Simulation summary

* second reaction intermediate (IM2) in the aqueous-phase Ti–O scission of the TiO2 model cluster Ti(OH)3-OTi(OH)3 by NH3, 3 further explicit waters, etchant at 1 mol/L, a path on which the metal first binds the new group; at this point: with the bond whole and a new group other than water on the metal: ωB97M-V/SMD//B3LYP-D4 WBI of the Ti–O bond to the leaving group 0.47, partial charge on the central Ti from IAO population analysis 1.51 e, q_IAO(leaving O) -0.80 e, Wiberg bond order (WBO) of the new titanium–nitrogen bond 0.36